DFT results

Formula	Space group	Functional	V/N [Å^3/atom]
BaAg2SiTe3S	Cm	r2SCAN+rVV10	29.5